DFT results

monoclinic HfO2 (P21/c), Ti on Hf's site next to interstitial N, charge +2, spin 1/2, about C1 symmetry, nucleus: O with 1 N at 1.36 Å, 1 Ti at 2.22 Å and 2 Hf at 2.29 to 2.40 Å, 1.36 Å from the atom with the most spin | r2SCAN on HSE06 geometries | ¹⁷O NQCC -11.6 MHz | N↑ − N↓ in the atom's Voronoi cell 0.118 electrons
corundum (Al2O3), nitrogen-copper pair (N_O–Cu_i), charge +3, spin 3/2, about C1 symmetry, nucleus: O with 4 Al at 1.89 to 2.17 Å and 1 Cu at 1.93 Å, 2.75 Å from the atom with the most spin | r2SCAN on HSE06 geometries (remark: the sign means little, as η is near 1) | ¹⁷O NQCC -3.15 MHz